Tm₃Os (Pnma, #62) by r2SCAN -> ħω_p 2.05 eV, v_F,rms 2.57 ×10⁵ m/s, resistivity–mean free path product (ρλ) 32.8 ×10⁻¹⁶ Ω m², lowest plasma frequency ω_p 2.01 eV, maximum plasma frequency 2.11 eV, resistivity–mean free path product along the best axis 31.1 ×10⁻¹⁶ Ω m²
La₂Rh (Pnma, #62) by r2SCAN -> DOS at the Fermi level 0.80 per eV per atom